r²SCAN+rVV10 predicts that Bi$_{15}$Te$_{22}$ (Cm, monoclinic) has a total magnetic moment per atom of 0.00 μ_B/atom.

r²SCAN+rVV10 gives Cs$_{5}$C$_{16}$ (R$\bar{3}$m, rhombohedral) a ΔE$_{f}$ of -0.06 eV per atom.

r2SCAN meta-GGA predicts that VNi$_{5}$ (P2/m, monoclinic) has an elastic shear modulus of 92 GPa and a Young's modulus of 241 GPa.

r2SCAN meta-GGA predicts that Cu$_{2}$HgGeTeS$_{3}$ (Cm, monoclinic) has a total magnetic moment per atom of 0.00 μ_B/atom.

HSE06 hybrid DFT predicts that Cs$_{6}$In$_{5}$AlF$_{18}$ (P$\bar{3}$m1, trigonal) has a computed E$_{g}$^SOC of 3.92 eV.

r2SCAN meta-GGA predicts that a (001)-oriented surface of PdAu$_{6}$Tl (I4/mmm, tetragonal) has a surface energy γ of 0.75 J/m^2.

r2SCAN meta-GGA predicts that the (0001) surface of Mg3Ga3N5 (R-3m) has an ionisation energy of 3.62 eV.

r²SCAN+rVV10 gives Rh$_{2}$Se$_{3}$ (R$\bar{3}$, rhombohedral) a total magnetic moment per atom of 0.00 μ_B/atom.

r2SCAN meta-GGA gives Y$_{12}$Co$_{5}$Al (Immm, orthorhombic) a total magnetic moment per atom of 0.00 μ_B/atom.

r2SCAN meta-GGA predicts that VGeSi (P3212) (remark: the magnetic order is undecided) has a total magnetic moment per atom of 0.10 μ_B/atom.

r2SCAN meta-GGA gives Lu$_{15}$RuW$_{8}$O$_{48}$ (P2, monoclinic) (remark: the magnetic order is undecided) a total magnetic moment per atom of 0.07 μ_B/atom.

derived from HSE06, and from the study of self-trapping (r²SCAN, with the carrier's self-interaction removed), with any spin-orbit correction gives NaTaTeO$_{6}$ (P312, trigonal) a computed bandgap with any SOC correction, minus the depth of the electron polaron level of 2.61 eV.

r²SCAN+rVV10 gives K$_{9}$HC$_{13}$O(OH)$_{8}$ (P1, triclinic) a ΔE$_{f}$ of -0.95 eV per atom.

HSE06 hybrid DFT predicts that TbTa$_{3}$O$_{9}$ (C2/m, monoclinic) (remark: 4f levels left out) has a computed E$_{gap}$ of 3.84 eV.

HSE06 with spin-orbit coupling predicts that Be$_{4}$Si$_{3}$BC$_{3}$N (P3m1, trigonal) has a computed E$_{gap}$ of 1.04 eV.

r2SCAN meta-GGA gives a (10$\bar{1}$0)-oriented surface of CaTi$_{2}$MoN$_{4}$ (P6$_{3}$/mmc, hexagonal) a surface energy γ of 1.09 J/m^2.